amorphous SiO<sub>2</sub> with 4.1 OH groups per square nanometer, reaction O-H* + O-Si(OEt)3* → (O)2Si(OEt)2* + EtOH (later ligand exchange; following O-H* + Si(OEt)4 → O-Si(OEt)3* + EtOH; the grafted Si is bonded to one O of the surface), surface cell area 1.45 nm²; RPBE//r2SCAN+rVV10 (remark: r2SCAN+rVV10 missed its lab check on barriers; one patch of a glass that a learned potential made); barrier height 1.57 eV; reverse activation energy from the adsorbed products 0.79 eV
otherwise H-passivated Si(110) surface, reaction GeH3SiH3(g) → GeH3* + SiH3* (dissociative adsorption) at two bonded surface atoms (bare Si and bare Si), 1.25 nm² surface cell; HSE06-D3(BJ)//r2SCAN+rVV10 with a CCSD(T) cluster correction (remark: r2SCAN+rVV10 missed its lab check on barriers; a lower path may exist); E<sub>act</sub> (adsorbed reactants → TS) 0.92 eV; barrier height measured from the separated reactants 0.37 eV; energy barrier in the reverse direction 3.06 eV; effective barrier (largest climb from any state to a later one along the reaction path) 0.92 eV